Computed values

1. Ni2GeTi (space group Pmmn): DFT-PBE ρ 7.720 g/cm^3, average distance from each atom to its closest neighbor 2.505 Å, a-axis lattice constant 4.295 Å, lattice parameter b 5.442 Å, c-axis lattice parameter 4.378 Å, mean distance d_avg of the 6 nearest atoms from the Ti site 2.562 Å
2. NaV2O4 (space group Fd-3m): DFT (r2SCAN) ρ 4.042 g/cm^3, average distance from each atom to its closest neighbor 2.006 Å, a-axis lattice constant 8.530 Å, mean distance d_avg of the 4 nearest atoms from the Na site 2.122 Å
3. Pb3HgTe4 (space group R3m): DFT-PBE ρ 6.170 g/cm^3, average distance from each atom to its closest neighbor 3.027 Å, a-axis lattice constant 4.671 Å, c-axis lattice parameter 56.93 Å, mean distance d_avg of the 4 nearest atoms from the Pb site 3.198 Å
4. GdS (space group Fm-3m), -3% biaxial strain in the (11-20) plane: DFT-PBEsol ρ 7.759 g/cm^3, average distance from each atom to its closest neighbor 2.678 Å, shortest Gd–neighbor distance in the first coordination shell 2.678 Å, longest Gd–X distance (X = first-shell neighbor) 2.752 Å, strain perpendicular to the (11-20) plane 2.333 %; vs expt.: unstrained GdS (cubic, Fm-3m): density = 7.26 g/cm³
5. Ta3Al3C5 (space group P63/mmc): DFT-PBE ρ 9.180 g/cm^3, average distance from each atom to its closest neighbor 2.091 Å, a-axis lattice constant 3.262 Å, c-axis lattice parameter 26.84 Å, mean distance d_avg of the 6 nearest atoms from the Ta site 2.302 Å
6. NiMo3 (space group R-3m): DFT-PBE ρ 9.775 g/cm^3, average distance from each atom to its closest neighbor 2.673 Å, a-axis lattice constant 4.366 Å, c-axis lattice parameter 10.70 Å, mean distance d_avg of the 8 nearest atoms from the Ni site 2.674 Å
7. YbTe (space group Fm-3m): DFT-PBEsol ρ 8.269 g/cm^3, average distance from each atom to its closest neighbor 3.114 Å, a-axis lattice constant 6.227 Å, mean distance d_avg of the 6 nearest atoms from the Yb site 3.114 Å; vs expt.: a = 6.34 Å (NaCl type)
8. Co2NiCu3 (space group P-3m1): DFT-PBE ρ 8.909 g/cm^3, average distance from each atom to its closest neighbor 2.496 Å, a-axis lattice constant 2.512 Å, c-axis lattice parameter 12.52 Å, mean distance d_avg of the 12 nearest atoms from the Co site 2.517 Å
9. zinc-blende InBi: DFT-PBEsol ρ 7.078 g/cm^3, average distance from each atom to its closest neighbor 2.911 Å, a-axis lattice constant 6.723 Å, closest interatomic contact involving bismuth 2.911 Å
10. K2NaScF6 (space group P4/mmm), P4/mmm order with 67% unlike pairs: DFT-PBE ρ 2.688 g/cm^3, average distance from each atom to its closest neighbor 2.244 Å
11. ordered CdS0.5Se0.5 (space group P-4m2): DFT-PBE ρ 4.984 g/cm^3, average distance from each atom to its closest neighbor 2.609 Å, a-axis lattice constant 4.293 Å, c-axis lattice parameter 6.073 Å, mean distance d_avg of the 4 nearest atoms from the Cd site 2.630 Å
12. AuSbPI (space group P3m1): PBE+D3(BJ) ρ 7.175 g/cm^3, average distance from each atom to its closest neighbor 2.548 Å, a-axis lattice constant 3.729 Å, c-axis lattice parameter 18.32 Å, average distance from the I site to its first coordination shell 2.875 Å
13. Mg2AlNbO6 (space group R3), R3 order with 23% unlike pairs: DFT-PBE ρ 4.201 g/cm^3, average distance from each atom to its closest neighbor 1.941 Å, a-axis lattice constant 5.101 Å, c-axis lattice parameter 27.84 Å
14. GaB3N3As (space group Pmm2): r2SCAN+D3(BJ) ρ 3.718 g/cm^3, average distance from each atom to its closest neighbor 1.558 Å, a-axis lattice constant 2.839 Å, lattice parameter b 6.747 Å, c-axis lattice parameter 5.109 Å, mean distance d_avg of the 3 nearest atoms from the Ga site 1.827 Å
15. Sr3BaHF7 (space group Amm2): DFT-PBEsol ρ 4.393 g/cm^3, average distance from each atom to its closest neighbor 2.509 Å, a-axis lattice constant 4.142 Å, lattice parameter b 8.292 Å, c-axis lattice parameter 11.76 Å, mean distance d_avg of the 8 nearest atoms from the Ba site 2.614 Å
16. BNbO4 (space group Cmmm): rev-vdW-DF2 ρ 4.877 g/cm^3, average distance from each atom to its closest neighbor 1.606 Å, a-axis lattice constant 5.030 Å, lattice parameter b 6.330 Å, c-axis lattice parameter 3.587 Å, mean distance d_avg of the 6 nearest atoms from the Nb site 2.060 Å; vs expt.: BNbO4 (zircon type, I41/amd): density = 5.27 g/cm³ (X-ray density)